crystal	symmetry	system	method	result
Sn₂CuIn	P4/mmm	-	GGA-PBEsol	bulk modulus K 62 GPa
Cd₃Zn₂STe₄	Cm	-3.6% isotropic strain within the (010) plane	HSE06 hybrid DFT	lowest zone-center optical phonon frequency (negative if imaginary) 32.31 cm-1